## HfO2 in Pca21, Sr on Hf's site next to Ti on Hf's site, in its lowest form at each charge
DD-r²SCAN results
remark: the pair may not be bound; its two charges lie on unlike sites or axes; not checked against measurements
E(−3/−2) - E_VBM: 4.49 eV
pressure coefficient of the (-2/-3) charge transition level with respect to the valence band edge: 25 meV/GPa
shift per unit pressure of the (-2/-3) trap depth measured from the conduction band edge, EC − ET: -14 meV/GPa